Computed values

RuGa on 3C-SiC(110)
functional: r²SCAN
areal energy density of the interface: 1.58 J m⁻²

Ti₃Pt₅ on ZnTe(001)
functional: r²SCAN
areal energy density of the interface: 1.08 J m⁻²

PtBi on Si(111)
functional: r²SCAN
areal energy density of the interface: -0.16 J m⁻²

Rh₂Sb on Si(001)
functional: r²SCAN
areal energy density of the interface: -0.63 J m⁻²